First-principles data

With HSE06 on r2SCAN geometries, we obtain for an O atom (neighbours Ga at 1.85 Å (which has 5 O), In at 2.09 Å (5 O), In at 2.18 Å (6 O); 3.73 Å from the defect) at an O vacancy (charge +1; the missing O was bonded to 3 In; nearest metals In at 2.0 Å, In at 2.1 Å, In at 2.5 Å, Ga at 3.4 Å and In at 3.4 Å) in a-InGaO (In:Ga = 1:1) (remark: not checked against measurements; a learned potential made the glass; this form is never the stable one in HSE06) an A_iso(¹⁷O) of -33.2 MHz, a ¹⁷O HFC tensor principal value of least magnitude of -24.7 MHz, an intermediate-magnitude principal value of the ¹⁷O hyperfine tensor of -24.8 MHz and a ¹⁷O hyperfine coupling A_zz (largest-magnitude principal value) of -50.1 MHz.

With transition-state theory on PBE0-D3(BJ)//ωB97M-V, we obtain for the gas-phase reaction AlHMe2 + HF → AlMe2F + H2 (remark: not checked against measurements; the reactants first form a complex; the barrier from the reactants' complex may be much higher) a log10 of the rate per molecule in s⁻¹ at a co-reactant partial pressure of 100 Pa and 300 °C of 6.7 and a log10 of the rate per molecule in s⁻¹ at a co-reactant partial pressure of 100 Pa and 400 °C of 6.1.

Calculations on aqueous Ge-Si scission with F⁻ as the etching species (GeH(GeH3)(SiH3)-SiH3 cluster for SiGe) (microsolvated by 3 additional H2O, c(etchant) = 1 mol/L, direct path without an adduct) with LC-ωPBE-D3(BJ)/SMD//B3LYP-D4 (remark: this method missed its lab check; no saddle was found, so a constrained structure stands in for it) yield a free energy of TS1 (forming Ge-F, breaking Ge-Si) relative to isolated reactants at 25 °C of 190.0 kJ mol⁻¹ and a ΔG_TS2 relative to the free reactants (Ge-O bond forming, T = 25 °C) of 193.8 kJ mol⁻¹.

With B2GP-PLYP-D3(BJ)//ωB97X-D3(BJ), we obtain for the H-loss channel forming TaH3⁻ in DEA to gaseous TaH4 (remark: not checked against measurements) a thermochemical threshold E_th(0 K) of 2.21 eV.